Calculated properties

formula, symmetry, system, theory, result
CuPdBaSb2, #129, 121Sb Mössbauer spectroscopy, r2SCAN, average Mössbauer isomer shift (IS) referenced to InSb 0.20 mm/s
Ca6Ni2Cu, Immm, -, r2SCAN, Ni–Ni nearest-neighbor distance 2.28 Å; d_NN(Ca–Ni) 2.87 Å; d_NN(Ca–Cu) 3.00 Å
monoclinic sodium nickel oxide, -, -, r2SCAN+U shifted to the HSE06 gap, "refractive index (589 nm, 14° from c) 2.07; real part of the refractive index at 589 nm with the electric field 35° off the a axis 2.43; refractive index for 589 nm light polarised parallel to the b-axis 2.70"
MnPtI6, P-31m, -, r2SCAN+U+rVV10, V/N 36 Å^3/atom
SnCa2SbO6, #11, -, r2SCAN, average volume of calcium atoms by Bader partitioning 11.8 Å^3; average volume of tin atoms by Bader partitioning 10.2 Å^3; average volume of antimony atoms by Bader partitioning 11.4 Å^3; average volume of oxygen atoms by Bader partitioning 13.9 Å^3
NiAs-type NbS, P63/mmc, -, HSE06, computed energy gap 0.0 eV
CuCrHfS4, Imma, -, r2SCAN, net magnetic moment μ 0.0 μB/atom
Ca10Sb4O3, #139, -, r2SCAN, DOS at E_F with SOC 0.36 per eV per atom